amorphous Ga-Zn oxide (Ga:Zn = 5:1), Ga atom (bonded to 5 O; 3.98 Å from the defect) at interstitial H (charge -1; as a hydroxyl; nearest metals Ga at 2.4 Å, Ga at 2.4 Å, Zn at 2.9 Å, Ga at 2.9 Å and Ga at 3.3 Å)
functional: LAK on r²SCAN geometries
remark: such values missed their lab check; a learned potential made the glass; metals trap two of the electrons, and in HSE06 such forms are almost never as stable as charge +1
quadrupole coupling C_Q of ⁷¹Ga: -17.2 MHz

InGaZnO4 (amorphous, low density, 5.53 g/cm³), Ga atom (bonded to 4 O; 2.89 Å from the defect) at an O vacancy holding one H (charge +1; as H on metal; the missing O was bonded to 2 In and 1 Ga; nearest metals In at 2.0 Å, In at 2.2 Å, Ga at 2.9 Å, Ga at 3.1 Å and Zn at 3.2 Å)
functional: LAK on r²SCAN geometries
remark: such values missed their lab check; a learned potential made the glass
quadrupole coupling C_Q of ⁷¹Ga: 14.5 MHz

a-InGaZnO (In:Ga:Zn = 1:4:1), Ga atom (bonded to 4 O at 1.82 to 1.88 Å), quenched structure 1, no defects
functional: LAK on r²SCAN geometries
remark: such values missed their lab check; a learned potential made the glass
quadrupole coupling C_Q of ⁷¹Ga: 18.7 MHz

amorphous In-Ga-Zn oxide (In:Ga:Zn = 1:2:1), Ga atom (bonded to 5 O; 3.80 Å from the defect) at an O vacancy holding one H (charge +1; as H on metal; the missing O was bonded to 1 In, 1 Ga and 1 Zn; nearest metals Ga at 1.8 Å, In at 2.1 Å, Zn at 2.5 Å, Ga at 2.8 Å and Zn at 3.4 Å)
functional: LAK on r²SCAN geometries
remark: such values missed their lab check; a learned potential made the glass
quadrupole coupling C_Q of ⁷¹Ga: -30.0 MHz

amorphous In-Ga oxide (In:Ga = 1:5), Ga atom (neighbours O at 1.86, 1.89, 1.98 and 2.03 Å; H at 1.69 Å; nearest metal Ga at 2.96 Å; 1.69 Å from the defect) at an O vacancy holding one H (charge +1; as H on metal; the missing O was bonded to 1 In and 3 Ga; nearest metals Ga at 2.0 Å, In at 2.3 Å, Ga at 2.4 Å, Ga at 2.9 Å and In at 3.6 Å)
functional: LAK on r²SCAN geometries
remark: such values missed their lab check; a learned potential made the glass
quadrupole coupling C_Q of ⁷¹Ga: -9.5 MHz
field-gradient asymmetry η: 0.42

Ga-Zn-O in the amorphous phase (Ga:Zn at. ratio 1:5), Ga atom (bonded to 4 O; 3.62 Å from the defect) at interstitial H (charge +1; as a hydroxyl; nearest metals Zn at 2.4 Å, Zn at 2.4 Å, Zn at 2.6 Å, Zn at 2.8 Å and Zn at 2.8 Å)
functional: LAK on r²SCAN geometries
remark: such values missed their lab check; a learned potential made the glass; includes a lasting rearrangement of the glass
quadrupole coupling C_Q of ⁷¹Ga: 18.6 MHz

amorphous In-Ga-Zn oxide (In:Ga:Zn = 1:1:4), Ga atom (bonded to 4 O at 1.82 to 1.89 Å), defect-free, quenched sample 2
functional: LAK on r²SCAN geometries
remark: such values missed their lab check; a learned potential made the glass
quadrupole coupling C_Q of ⁷¹Ga: 11.8 MHz

amorphous In-Ga oxide (In:Ga = 3:1), Ga atom (bonded to 5 O; 2.96 Å from the defect) at an O vacancy (charge 0; the missing O was bonded to 2 In and 1 Ga; nearest metals Ga at 1.6 Å, In at 2.0 Å, In at 2.2 Å, Ga at 3.0 Å and In at 3.5 Å)
functional: LAK on r²SCAN geometries
remark: such values missed their lab check; a learned potential made the glass
quadrupole coupling C_Q of ⁷¹Ga: 11.9 MHz

a-InGaZnO (In:Ga:Zn = 1:3:2), Ga atom (bonded to 5 O; 3.83 Å from the defect) at interstitial H (charge -1; as H on metal; nearest metals Zn at 1.7 Å, Zn at 1.7 Å, Zn at 2.4 Å, Zn at 3.1 Å and In at 3.1 Å)
functional: r²SCAN
remark: such values missed their lab check; a learned potential made the glass; usually not the lowest form at this charge
quadrupole coupling C_Q of ⁷¹Ga: -23.3 MHz
field-gradient asymmetry η: 0.24

a-InGaZnO (In:Ga:Zn = 2:2:1), Ga atom (bonded to 5 O; to 4 O without the defect; 2.35 Å from the defect) at interstitial H (charge -1; as a hydroxyl; nearest metals Ga at 2.3 Å, In at 2.5 Å, In at 2.7 Å, In at 2.9 Å and Zn at 3.2 Å)
functional: r²SCAN
remark: such values missed their lab check; a learned potential made the glass; metals trap two of the electrons, and in HSE06 such forms are almost never as stable as charge +1
quadrupole coupling C_Q of ⁷¹Ga: -19.0 MHz
field-gradient asymmetry η: 0.53

Ga2O3 in the amorphous state, Ga atom (bonded to 5 O; 3.31 Å from the defect) at interstitial H (charge +1; as a hydroxyl; nearest metals Ga at 2.5 Å, Ga at 2.6 Å, Ga at 2.6 Å, Ga at 3.2 Å and Ga at 3.3 Å)
functional: r²SCAN
remark: such values missed their lab check; a learned potential made the glass
quadrupole coupling C_Q of ⁷¹Ga: -8.6 MHz
field-gradient asymmetry η: 0.51

a-InGaZnO (In:Ga:Zn = 3:1:1), Ga atom (bonded to 4 O; 3.37 Å from the defect) at an O vacancy holding one H (charge -1; as H on metal; the missing O was bonded to 2 In and 2 Zn; nearest metals Zn at 2.0 Å, In at 2.3 Å, In at 2.4 Å, Ga at 2.5 Å and Zn at 2.6 Å)
functional: HSE06 on r²SCAN geometries
remark: such values missed their lab check; a learned potential made the glass; it may ionize in a larger cell; metals trap two of the electrons, and in HSE06 such forms are almost never as stable as charge +1; the sign means little, as η is near 1
quadrupole coupling C_Q of ⁷¹Ga: 18.9 MHz

a-InGaZnO (In:Ga:Zn = 2:1:1), Ga atom (bonded to 4 O; 3.46 Å from the defect) at an O vacancy holding one H (charge +1; as H on metal; the missing O was bonded to 2 In and 2 Zn; nearest metals Zn at 1.8 Å, Zn at 2.0 Å, In at 2.3 Å, In at 2.6 Å and Ga at 3.4 Å)
functional: LAK on r²SCAN geometries
remark: such values missed their lab check; a learned potential made the glass
quadrupole coupling C_Q of ⁷¹Ga: 18.5 MHz

amorphous In-Ga-Zn oxide (In:Ga:Zn = 5:1:3), Ga atom (bonded to 4 O; 3.13 Å from the defect) at an O vacancy holding one H (charge +1; as H on metal; the missing O was bonded to 2 In and 2 Zn; nearest metals Zn at 1.7 Å, In at 2.5 Å, In at 2.7 Å, Zn at 2.8 Å and Ga at 3.1 Å)
functional: LAK on r²SCAN geometries
remark: such values missed their lab check; a learned potential made the glass; includes a lasting rearrangement of the glass
quadrupole coupling C_Q of ⁷¹Ga: 11.8 MHz

Ga-Zn-O in the amorphous phase (Ga:Zn at. ratio 1:2), Ga atom (bonded to 4 O; 3.88 Å from the defect) at an O vacancy (charge 0; the missing O was bonded to 1 Ga and 3 Zn; nearest metals Zn at 1.5 Å, Ga at 1.7 Å, Zn at 2.0 Å, Zn at 3.1 Å and Zn at 3.2 Å)
functional: LAK on r²SCAN geometries
remark: such values missed their lab check; a learned potential made the glass
quadrupole coupling C_Q of ⁷¹Ga: 17.2 MHz

amorphous In-Ga-Zn oxide (In:Ga:Zn = 2:3:1), Ga atom (bonded to 5 O; 3.50 Å from the defect) at an O vacancy (charge +2; the missing O was bonded to 2 Ga and 1 Zn; nearest metals Zn at 1.6 Å, Ga at 2.4 Å, Ga at 2.7 Å, Zn at 3.5 Å and Ga at 3.5 Å)
functional: HSE06 on r²SCAN geometries
remark: such values missed their lab check; a learned potential made the glass
quadrupole coupling C_Q of ⁷¹Ga: -21.5 MHz

Ga-Zn-O in the amorphous phase (Ga:Zn at. ratio 1:1), Ga atom (bonded to 4 O; 3.87 Å from the defect) at an O vacancy (charge 0; the missing O was bonded to 2 Ga and 1 Zn; nearest metals Zn at 1.6 Å, Ga at 1.6 Å, Ga at 2.7 Å, Zn at 3.7 Å and Ga at 3.7 Å)
functional: r²SCAN
remark: such values missed their lab check; a learned potential made the glass
quadrupole coupling C_Q of ⁷¹Ga: -15.7 MHz
field-gradient asymmetry η: 0.67

a-InGaZnO (In:Ga:Zn = 1:1:2), Ga atom (bonded to 4 O at 1.83 to 1.90 Å), quenched structure 1, no defects
functional: r²SCAN with semicore states
remark: such values missed their lab check; a learned potential made the glass; the sign means little, as η is near 1
quadrupole coupling C_Q of ⁷¹Ga: 16.9 MHz

amorphous In-Ga-Zn oxide (In:Ga:Zn = 3:1:2), Ga atom (bonded to 4 O; 3.41 Å from the defect) at interstitial H (charge -1; as a hydroxyl; nearest metals In at 2.7 Å, In at 2.8 Å, In at 2.8 Å, Ga at 2.9 Å and Zn at 3.3 Å)
functional: r²SCAN
remark: such values missed their lab check; a learned potential made the glass; it may ionize in a larger cell; metals trap two of the electrons, and in HSE06 such forms are almost never as stable as charge +1
quadrupole coupling C_Q of ⁷¹Ga: -12.3 MHz
field-gradient asymmetry η: 0.57

In-Ga-O in the amorphous phase (In:Ga at. ratio 1:1), Ga atom (bonded to 5 O; 3.60 Å from the defect) at interstitial H (charge -1; as a hydroxyl; nearest metals Ga at 2.6 Å, In at 2.6 Å, In at 2.6 Å, In at 2.7 Å and In at 3.2 Å)
functional: r²SCAN
remark: such values missed their lab check; a learned potential made the glass; it may ionize in a larger cell; metals trap two of the electrons, and in HSE06 such forms are almost never as stable as charge +1
quadrupole coupling C_Q of ⁷¹Ga: -20.9 MHz
field-gradient asymmetry η: 0.61

Ga-Zn-O in the amorphous phase (Ga:Zn at. ratio 2:1), Ga atom (bonded to 6 O; to 5 O without the defect; 3.82 Å from the defect) at an O vacancy holding one H (charge -1; as H on metal; the missing O was bonded to 2 Ga and 1 Zn; nearest metals Ga at 1.4 Å, Zn at 1.5 Å, Ga at 2.1 Å, Zn at 3.1 Å and Ga at 3.3 Å)
functional: LAK on r²SCAN geometries
remark: such values missed their lab check; a learned potential made the glass; metals trap two of the electrons, and in HSE06 such forms are almost never as stable as charge +1
quadrupole coupling C_Q of ⁷¹Ga: 12.8 MHz